Computed values

## Hf2TiVO8 (Pmm2)
LDA+U results
net spin moment: 0.08 μB/atom

## NiHf$_2$Si$_2$ (C2/m, #12)
DFT-PBEsol results
lowest zone-center optical phonon frequency (negative if imaginary): 90.58 1/cm

## FeGaO4 (I41md), +1.6% biaxial strain in the (001) plane
DFT-r2SCAN results
V/N: 9.7 Å^3/atom

## SnGe (C2/m, #12), under biaxial strain of -1.2% in the (010) plane
DFT-r2SCAN results
maximum distance from Ge to its first-shell neighbors: 2.570 Å

## Na$_2$CsCl$_3$ (P$\bar{3}$m1, #164)
DFT-PBEsol results
total (electronic + ionic) dielectric constant: 6.5

## ScSiS$_3$ (R$\bar{3}$, #148), at the lattice parameters of ScSiSe$_3$
HSE06+D3 results
computed bandgap: 2.22 eV

## SnZnTi (P6$_3$/mmc, #194), at the lattice parameters of TiZnAl
PBEsol+DMFT results
highest long-lived on-site d-electron moment in the paramagnetic (PM) phase: 0.434 μB
largest unscreened (instantaneous) d-shell local moment: 1.762 μB
effective mass enhancement: 1.349

## NiSb$_2$Se$_6$ (C2/m, #12)
r2SCAN+rVV10 results
theoretical density: 6.046 g cm⁻³
average nearest-neighbor distance: 2.459 Å
length of lattice vector a: 11.36 Å
lattice parameter b: 3.788 Å
lattice parameter c: 10.25 Å
conventional unit cell angle β: 104.8 °